* monoclinic Zr3S4Se2 [C2/m]: PBE0@PBE calculated band gap 1.96 eV
* cubic indium nitride: r²SCAN length of lattice vector a 4.999 Å, ρ 6.849 g/cc, average nearest-neighbor distance ⟨dNN⟩ 2.165 Å, average distance from In to its 4 nearest neighbors 2.165 Å; vs experimental value: a = 4.98 Å (cubic, 300 K), density 6.97 g/cm³ (cubic, X-ray)